DFT results

compound & space group & theory & result \\
\hline
AgSnTeSe & R-3m & r2SCAN+rVV10 & electric field gradient V$_{zz}$ at Ag 0.67 ×10²¹ V/m²; EFG asymmetry parameter η at the Ag site 0.00; electric field gradient V$_{zz}$ at Sn 1.80 ×10²¹ V/m²; EFG asymmetry parameter η at the Sn site 0.00; electric field gradient V$_{zz}$ at Te 3.65 ×10²¹ V/m²; EFG asymmetry parameter η at the Te site 0.00 \\
Ra$_2$NiPuO$_6$ & Fm$\bar{3}$m & r2SCAN+U & net spin moment 0.40 μB/atom \\
ZnGa$_8$ & I4/mmm & r²SCAN & average QTAIM atomic volume of Zn 15.4 Å^3; average QTAIM atomic volume of Ga 17.7 Å^3 \\
Zr$_3$CoAs$_2$ & Pnma & r²SCAN & Fermi-level density of states 0.53 per eV per atom \\
AgPd(BF4)F2 & P1 & r²SCAN & silver 4d occupation number per atom 9.9; centre of gravity of the occupied Ag 4d states with respect to the top of the valence band -1.14 eV; palladium 4d occupation number per atom 8.5; centre of gravity of the occupied Pd 4d states with respect to the top of the valence band -1.40 eV; boron 2p occupation number per atom 0.8; centre of gravity of the occupied B 2p states with respect to the top of the valence band -7.97 eV \\
MoSnSb & Fddd & r²SCAN & PDOS(E$_F$) of molybdenum 4d orbitals per eV per atom of Mo 1.33; PDOS(E$_F$) of tin 5s orbitals per eV per atom of Sn 0.059; PDOS(E$_F$) of tin 5p orbitals per eV per atom of Sn 0.27; PDOS(E$_F$) of antimony 5s orbitals per eV per atom of Sb 0.037; PDOS(E$_F$) of antimony 5p orbitals per eV per atom of Sb 0.42 \\
Be$_2$TeSe & I$\bar{4}$2d & r²SCAN & average Bader charge of Be 1.60 e; average Bader charge of Te -1.53 e; average Bader charge of Se -1.66 e \\
Tl$_4$Sb$_2$O$_5$ & Cm & HSE & calculated bandgap energy 2.44 eV \\
Tl$_2$PdSe$_2$ & Pbam & r2SCAN+rVV10 & ω$_p$ 0.76 eV; RMS Fermi velocity 2.79 ×10⁵ m/s; bulk resistivity × electron mean free path 250 ×10⁻¹⁶ Ω m²; lowest plasma frequency ω$_p$ 0.54 eV; plasma frequency along the direction where it is highest 0.90 eV; product of bulk resistivity and mean free path (ρ$_{0λ}$) along the optimal axis 184 ×10⁻¹⁶ Ω m² \\
Ba$_3$CrTa$_2$O$_9$ & C2/m & r2SCAN+U shifted to the HSE06 gap & n(589 nm) at 40° from the a axis 2.15; n (λ = 589 nm, E at 51° to c) 2.18; n(589 nm) at 29° from the b axis 2.19 \\
Cs$_2$OsO$_4$ & Cmcm & HSE & largest magnitude of the magnetisation integrated over one Os-centred atomic sphere 0.70 μB; largest magnitude of the magnetisation integrated over one O-centred atomic sphere 0.18 μB \\
C$_8$H$_6$O$_4$S$_2$W & P$\bar{1}$ & r2SCAN+rVV10 & energy above the convex hull 344 meV/atom; E$_{coh}$ per atom 5.19 eV per atom; crystal density 2.52 g/cc; ΔH$_f$ (incl. SOC) -0.346 eV per atom \\
RbPaOS2 & P21/m & r2SCAN + SOC & spin splitting ΔE$_{VB}$ 0.00 meV; α (VB spin splitting) 0.00 eV Å; conduction band spin-splitting energy 0.00 meV; spin-splitting coefficient α for conduction electrons 0.00 eV Å \\
EuY$_2$TaO$_7$ & Cmcm & r2SCAN shifted to the HSE06 gap & long-wavelength index of refraction 1.96; electronic dielectric constant 3.83; real refractive index (589 nm) 1.99; Δn(λ → ∞) 0.023; 589 nm birefringence 0.022; V-number 33 \\
Na$_3$Ca$_3$AlP$_4$ & P6$_3$mc & r²SCAN & energy separation between the two highest valence bands 0.19 eV \\
TiNiRhPt & Pmmm & r²SCAN & absorption cross section per particle volume (C$_{abs}$/V) for a small sphere immersed in water, 400 to 700 nm 6.4 μm²/μm³; absorption cross section per particle volume (C$_{abs}$/V) for a small sphere immersed in water, 700 to 1350 nm 2.1 μm²/μm³ \\
BaYRh$_4$ & F$\bar{4}$3m & r²SCAN & L* 80; a* value 9; b* (CIELAB color) 8; chroma (C*$_{ab}$) 12 \\
SrPd6In6 & Immm & r²SCAN & nearest-neighbour bond length d(Pd–In) 2.77 Å; nearest-neighbour spacing d(In–In) 2.91 Å; nearest-neighbour bond length d(Sr–In) 3.13 Å \\
Sc$_3$PTe$_2$ & C2/m & r²SCAN & tellurium 5p occupation number per atom 4.7; tellurium 5p band centre (filled states only, Fermi level at zero) -4.03 eV \\
ScAgAuIn & F-43m & r²SCAN & density of states at the Fermi level with spin-orbit coupling 0.40 per eV per atom \\
Ni$_2$PdO$_4$ & Cmmm & r2SCAN+U & effective hole mass along the crystallographic c axis 0.80 m₀; m$_h$* along a 1.1 m₀; hole effective mass along [010] 2.5 m₀ \\
K3Ac2NpS6 & C2/m & HSE & calculated bandgap energy 2.31 eV \\
BaAg$_4$F$_{12}$ & Im$\bar{3}$m & r²SCAN & PDOS(E$_F$) of silver 4d orbitals per eV per atom of Ag 0.75; PDOS(E$_F$) of barium 5d orbitals per eV per atom of Ba 0.006; PDOS(E$_F$) of fluorine 2p orbitals per eV per atom of F 0.20 \\
La$_2$Mg$_{16}$Sn & R3m & r²SCAN & E$_{form}$ -0.13 eV per atom \\